DFT results

Compound & Space group & Case & Theory & Remark & Result & experiment \\
\hline
Mo2S2SeTe & P3m1 & - & MACE-MPA-0+D3(BJ) (machine-learned potential) & - & V/N 19.8 Å³/atom & - \\
HfTiZr2O2 & P1 & - & HSE06 & - & calculated VBM–CBM gap 0.00 eV & - \\
Ni4AgSe8 & F-43m & +2.4% uniaxial strain along [111] & LDA & - & V/N 19.3 Å³/atom & - \\
Co3Ir2Si5 & C2/m & - & PBEsol+DMFT & - & calculated VBM–CBM gap 0.00 eV & - \\
Pt4Te3Se5 & Pm & - & r2SCAN & - & V/N 22.6 Å³/atom & - \\
Co2NiPd3 & P3m1 & same cell size and shape as Co2NiCu3 & PBEsol & - & calculated VBM–CBM gap 0.00 eV & - \\
RbZnBi & P4/nmm & - & PET-MAD-S 1.6 (machine-learned potential) & - & GH 11.81 GPa; VRH Young's modulus 29.35 GPa; elastic stiffness coefficient c11 39.96 GPa; elastic stiffness coefficient c12 10.30 GPa; elastic stiffness coefficient c13 12.38 GPa; elastic stiffness coefficient c33 24.59 GPa & - \\
MnCoGe & P6_3/mmc & [11-20] axis strained uniaxially by -2.25% & r2SCAN & doubtful & E_strained − E_unstrained 4.270 meV atom⁻¹; σ (uniaxial, tension positive) -4.811 GPa & - \\
YCoZn4 & F-43m & at 5 GPa & PBE0 & - & calculated VBM–CBM gap 0.65 eV & - \\
Co5AlCu & I4mm & - & EAM (force field) & doubtful: it relaxed to a cell whose proportions differ from the given one's by over 8% & V/N 11.9 Å³/atom & - \\
Cr2Mn3Al & P4/mmm & under 7.5 GPa pressure & PBEsol & - & V/N 10.8 Å³/atom & - \\
RbAgC2N2 & R-3m & - & PET-MAD-S 1.6 (machine-learned potential) & - & formation enthalpy -0.07 eV/atom & - \\
AgHF2 & P6_3/mmc & - & PBEsol & - & CBM effective mass 0.55 m_0 & - \\
MnCr2SnSe6 & R3 & - & TM & doubtful: it includes the strain energy of another functional's geometry & formation enthalpy -0.46 eV/atom & - \\
Hf5In2N3 & R-3m & - & vdW-DF2 & - & formation enthalpy -1.02 eV/atom & - \\
Ti2W5 & C2/m & [010] axis strained uniaxially by -0.8% & r2SCAN & - & unit cell dimension a 10.05 Å; b-axis length 3.148 Å; unit-cell edge length c 7.126 Å; density 15.10 g cm⁻³; average nearest-neighbor distance ⟨dNN⟩ 2.708 Å; distance from titanium to the closest atom in its first coordination shell 2.740 Å & - \\
CsIrS2 & R3m & - & MACE-MPA-0 (machine-learned potential) & - & V/N 23.4 Å³/atom & - \\
tetragonal SrSnO3 & I4/mcm & [110] axis strained uniaxially by -3.6% & vdW-DF2 & - & calculated VBM–CBM gap 2.00 eV & unstrained SrSnO3 (perovskite, Pnma): optical gap 4.06 eV \\
U2PtC2 & I4/mmm & - & r2SCAN & doubtful; without LO-TO splitting & highest phonon wavenumber at q = 0 (without LO–TO splitting) 626 1/cm & - \\
BaLaS2F & P4/nmm & - & HSE06 & - & calculated VBM–CBM gap 1.35 eV & - \\
ZnAlInS2Te2 & C2 & - & LDA & doubtful & CBM effective mass 0.16 m_0 & - \\
Pb2SiO4 & Pnma & - & PBEsol & - & CBM effective mass 0.87 m_0 & - \\
Li7Cu & C2/m & - & HSE06 & doubtful: the k-mesh, or the interpolation on it, may be too coarse & density of states N(E) averaged over approximately EF ± 0.2 eV 0.365 states/eV per atom & - \\
InAlS2 & Cm & - & PBEsol & without LO-TO splitting & highest phonon wavenumber at q = 0 (without LO–TO splitting) 497 1/cm & - \\